When the (100) surface plane of barium cadmium selenide BaCdSe₂ [Pnma] is calculated with r²SCAN+rVV10, the surface energy γ is 0.64 J m⁻².

We ran r²SCAN+DMFT at 600 K with no U on the anions, paramagnetic, at long wavelengths on the zinc nickel oxide ZnNi₉O₁₀ [P-1] and found that its long-wavelength refractive index from DMFT is 1.99.

When cubic perovskite SrCrO3 [Pm-3m] is calculated with r²SCAN, the compression modulus is 194 GPa. Experiment gives SrCrO3 (Pm-3m) a bulk modulus of 178 GPa (perovskite, 298 K, high-pressure x-ray diffraction).

We ran r²SCAN on CdI2-type TiTe₂ and found that its formation energy is -0.83 eV per atom. As measured, TiTe2 (P-3m1) has a formation enthalpy of -0.736 eV/atom.